Calculated properties

With the RPA on the volume (on PBEsol's orbitals), we obtain for Ga1 Na1 Te2 (I4/mcm) a RPA equilibrium volume of 28.11 A^3/atom.